First-principles data

## ordered Sr$_{0.5}$Ca$_{0.5}$I$_{2}$ (P2/m, monoclinic), +1% biaxial strain in the (100) plane
HSE06+D3 results
remark: without LO-TO splitting
highest zone-center phonon frequency: 185 cm⁻¹